Calculated properties

Formula	Space group	Theory	First-shell ⟨d⟩ at the P site [Å]
Al1 B1 P2	C2/m, no. 12	rev-vdW-DF2	1.999